Computed values

Q: What does DFT-PBEsol give for Cd6S2Se3Te [Cm] (biaxially strained by +1.6% in the (001) plane, cell otherwise fixed)?
A: The E_strained − E_unstrained is 4.731 meV per atom and the avg. in-plane stress (+ = tension) is 1.692 GPa.

Task: estimate the DFT-r2SCAN result for Pt3O4 (platinum(II,IV) oxide) [Pm-3n] (uniaxial [001] strain of -0.5%).
Answer: E_strained − E_unstrained 0.239 meV per atom and uniaxial stress σ (positive in tension) -1.086 GPa

Task: estimate the DFT-HSE06 result for MnAl (manganese aluminum) [Pm-3m] (biaxially strained by +1.6% in the (001) plane) (remark: doubtful).
Answer: E_strained − E_unstrained 1.057 meV per atom and avg. in-plane stress (+ = tension) 1.298 GPa

Q: What does GFN1-xTB (tight binding) give for GeBi6Te10 [R-3m] (biaxially strained by -3.6% in the (0001) plane, cell otherwise fixed)?
A: The E_strained − E_unstrained is 38.37 meV per atom and the avg. in-plane stress (+ = tension) is -6.378 GPa.

Task: estimate the PET-OMat-S (machine-learned potential) result for Ca4SbBr5 [C2/m] (+3% uniaxial strain along [010]).
Answer: E_strained − E_unstrained 3.564 meV per atom and uniaxial stress σ (positive in tension) 1.083 GPa

Q: What does DFT-PBEsol give for Au2Ag6Bi [Immm] (sheared by +1.5% between the [100] and [001] axes)?
A: The E_strained − E_unstrained is 0.591 meV per atom and the shearing stress is 0.686 GPa.

Q: What does PET-MAD-S 1.6+D3(BJ) (machine-learned potential) give for Ga4Al4Se7S [P3m1] (biaxially strained by +4.5% in the (0001) plane, cell otherwise fixed)?
A: The E_strained − E_unstrained is 35.30 meV per atom and the avg. in-plane stress (+ = tension) is 4.725 GPa.

Q: What does DFT-PBEsol give for Mg2GeO4 (magnesium orthogermanate) [I-42d] (biaxially strained by +3% in the (001) plane)?
A: The E_strained − E_unstrained is 8.185 meV per atom and the avg. in-plane stress (+ = tension) is 3.716 GPa.

Task: estimate the DFT-PBEsol result for Hg2TeS [P1] (uniaxial [100] strain of +1.2%).
Answer: E_strained − E_unstrained 0.249 meV per atom and uniaxial stress σ (positive in tension) 0.263 GPa

Q: What does PET-OMAD-S (machine-learned potential) give for Cd5MgSe4Te2 [P3m1] (+1.6% uniaxial strain along [11-20], other dimensions held)?
A: The E_strained − E_unstrained is 1.500 meV per atom and the uniaxial stress σ (positive in tension) is 0.997 GPa.

Q: What does MACE-MPA-0 (machine-learned potential) give for SrCaPd2O6 [Amm2] (-2.4% axial strain along [010] at fixed cross-section)?
A: The E_strained − E_unstrained is 5.590 meV per atom and the uniaxial stress σ (positive in tension) is -6.263 GPa.

Q: What does DFT-r2SCAN give for SnGe4Se5 [C2/m] (uniaxial [100] strain of +0.5%)?
A: The E_strained − E_unstrained is 0.116 meV per atom and the uniaxial stress σ (positive in tension) is 0.385 GPa.

Q: What does MEAM (force field) give for MgY2 [I4/mmm] (+1.5% biaxial strain in the (100) plane)?
A: The E_strained − E_unstrained is 2.325 meV per atom and the avg. in-plane stress (+ = tension) is 0.855 GPa.

Q: What does EAM (force field) give for TaCoAg [Cmcm] (+1.6% axial strain along [010] at fixed cross-section) (remark: doubtful: it relaxed to a cell whose proportions differ from the given one's by over 8%)?
A: The E_strained − E_unstrained is 2.121 meV per atom and the uniaxial stress σ (positive in tension) is 2.714 GPa.

Q: What does DFT-PBEsol give for ScIn3S6 [R-3] (biaxially strained by -0.5% in the (10-10) plane)?
A: The E_strained − E_unstrained is 0.423 meV per atom and the avg. in-plane stress (+ = tension) is -0.574 GPa.

Q: What does PET-OMat-S (machine-learned potential) give for Ti2W5 [C2/m] (+0.8% uniaxial strain along [010])?
A: The E_strained − E_unstrained is 0.746 meV per atom and the uniaxial stress σ (positive in tension) is 1.848 GPa.